Computed values

crystal & symmetry & case & theory & remark & lowest Γ-point phonon frequency excluding acoustic modes (imaginary reported as negative) [cm⁻¹] \\
\hline
trigonal Ge5Si6Sn & P3m1 & - & MACE-MPA-0 (machine-learned potential) & - & 43.01 \\
hexagonal Ag2P & P6/mmm & - & MACE-MPA-0 (machine-learned potential) & - & -81.79 \\
trigonal Mo2S3Se & P3m1 & -3% uniaxial strain along [1-100] & GFN1-xTB (tight binding) & doubtful: it relaxed to a cell whose proportions differ from the given one's by over 8% & 20.27 \\
tetragonal Ba3P2SZn & P4/mmm & at 1.5 GPa & PET-MAD-S 1.6 (machine-learned potential) & - & 35.01 \\
cubic AlP & - & +1.6% biaxial strain in the (001) plane & PBE+D3(BJ) & - & 435.5 \\
orthorhombic CdHg2Se3 & C222 & - & Stillinger-Weber (force field) & - & 57.89 \\
WMoS4 & P-6m2 & +1.5% uniaxial strain along [0001] & rev-vdW-DF2 & - & 25.65 \\
cubic HgO4S & F-43m & - & MACE-MPA-0 (machine-learned potential) & - & -118.6 \\
vacancy-ordered double perovskite Cs2SnCl6 & Fm-3m & - & DFT (LDA) & - & 58.12 \\
triclinic AgHO7P2Zn & P-1 & - & MACE-MPA-0 (machine-learned potential) & - & 33.65 \\
trigonal Cd2IP & P3m1 & +3% uniaxial strain along [11-20], other dimensions held & DFT-PBEsol & - & 32.51 \\
Br3Cl3V2 & - & 2D sheet & DFT-PBE & - & 68.07 \\